Calculated properties

The reaction HfCpCl3 → Hf(C5H5)Cl2* + Cl* (HfCpCl3 = trichloro(cyclopentadienyl)hafnium) on amorphous WO3, OH coverage 4.1 nm⁻² (native WOx model) (at a gas pressure of 10 Pa, in a 1.46 nm² simulation cell) was studied in transition-state theory on optB88-vdW//r2SCAN+rVV10 (remark: r2SCAN+rVV10 missed its lab check on sticking probabilities; one patch of a glass that a learned potential made; the product can fall back, so it assumes a further step that takes 1 s; with estimated vibrations), where its common logarithm of the net per-site reaction rate in s⁻¹ at 150 °C, competition from other reactions ignored equals -13.7, its common logarithm of the net per-site reaction rate in s⁻¹ at 250 °C, competition from other reactions ignored equals -13.9, its common logarithm of the net per-site reaction rate in s⁻¹ at 350 °C, competition from other reactions ignored equals -14.2 and its common logarithm of the net per-site reaction rate in s⁻¹ at 450 °C, competition from other reactions ignored equals -14.4.

a vacuum-separated ZrO2 (111) slab containing 3 cation planes and constructed from the non-centrosymmetric orthorhombic structure (space group Pca2_1) (P ∥ c, 4 H2O(ads) per face, 46 Å² cell) was studied in one-shot HSE06 on r2SCAN+rVV10 orbitals and geometries (remark: this method missed its lab check; some molecules are loosely bound and turn easily; sensitive to the arrangement of H; the k-mesh can miss a band edge), where its ionization energy (IE) from the bulk VBM at the face with positive polarization charge equals 6.34 eV and its IP (bulk VBM, P⁻ surface) equals 6.84 eV.

SiH4 adsorbed on Ru(0001) precovered with 6.9 Cl per nm² (1.02 nm² cell) was studied in rev-vdW-DF2 (remark: this method missed its lab check on clean surfaces; it may split as it lands), where its surface binding energy of the adsorbate, Eb (negative if bound) equals -1.11 eV.

Within rev-vdW-DF2, the reaction Al(N(CH3)2)* + H* → Al* + HN(CH3)2* on Al/Sc-terminated Al3Sc(111) (remark: this method missed its lab check; the saddle is only one stage's, and another may be higher; a lower path, on which other bonds change too, may exist; DFT didn't follow the whole path) is found to have an activation energy relative to the separately adsorbed reactants of 1.43 eV.